{"formula": "monoclinic Ga2La3Ge2", "sg": "#12", "xc": "r2SCAN", "unscreened Drude plasma energy [eV]": 2.71, "smallest principal value of unscreened ħω_p [eV]": 2.44, "lowest plasmon energy ħω_pl [eV]": 13.58, "solar absorptance of an opaque sample [%]": 51, "T_lum (film thickness 10 nm) [%]": 25, "width of the photon-energy range with hyperbolic dispersion [eV]": 0.00}
{"formula": "Na2AgICl6", "sg": "P1", "xc": "r²SCAN+rVV10 shifted to the HSE06 gap", "static index of refraction (electronic only)": 2.24, "high-frequency dielectric constant ε_∞": 5.03, "n at 589 nm": 2.93, "Δn (long-wavelength limit)": 0.989, "birefringence (λ = 589 nm)": 2.400, "photon energy hν at the 1 per micron onset of direct absorption [eV]": 1.82}